Computed values

When MoN in P63/mmc is calculated with DFT-PBEsol (remark: doubtful: the average over energy may be far from the value at the Fermi level itself, and can even change the other way), the DOS within ~0.4 eV of EF is 0.403 states/eV per atom.
We ran DFT-HSE06 on neutral antisite molybdenum on the aluminum sublattice (Mo(Al)) (next to 7 Mo and 5 Nb) in Nb5Mo7Pt2Al2 in Pm (32-atom simulation cell) and found that its DOS within ~0.4 eV of EF is 0.691 states/eV per atom.
When vanadium on the tungsten site in B2 W0.5Mo0.5 (1/16 substitution) is calculated with DFT-HSE06, the DOS within ~0.4 eV of EF is 0.372 states/eV per atom.
When Ag5In in P-62m is calculated with vdW-DF2, the DOS within ~0.4 eV of EF is 0.280 states/eV per atom.
We ran DFT-HSE06 on Ti2Zr2MoC5 in R3m and found that its DOS within ~0.4 eV of EF is 0.182 states/eV per atom.
We ran DFT-PBEsol on MoCo3Ge4 in R3 and found that its DOS within ~0.4 eV of EF is 0.863 states/eV per atom, its spin polarisation near the Fermi level is -4.29 % and its maximum local spin moment is 0.120 Bohr magnetons.
When Mn substituting for Ni in RhPt9Ni2 in P4/mmm (1 in 8) is calculated with DFT-r2SCAN, the DOS within ~0.4 eV of EF is 1.165 states/eV per atom, the spin polarisation near the Fermi level is -26.70 %, the net spin magnetic moment per cell is 25.15 Bohr magnetons and the maximum local spin moment is 4.104 Bohr magnetons.
When In substituting for Sn (site 3 of 5) in Sn5Ge9 in Imm2 (1 in 10) is calculated with DFT-PBEsol, the DOS within ~0.4 eV of EF is 0.161 states/eV per atom.
When nitrogen on the oxygen site (N(O)) (site 4 of 4) in MgTi2O4 in R3m (1/16 substitution) is calculated with DFT-PBEsol, the DOS within ~0.4 eV of EF is 0.444 states/eV per atom.
We ran r²SCAN+D4 on BaTeSe in Imm2 and found that its DOS within ~0.4 eV of EF is 0.157 states/eV per atom.
We ran r²SCAN+D3(BJ) on TaSn2S3Se3 in P3m1 and found that its DOS within ~0.4 eV of EF is 0.240 states/eV per atom.
When Cs2TcCl4I2 in I4/mmm is calculated with DFT (LDA), the DOS within ~0.4 eV of EF is 0.874 states/eV per atom.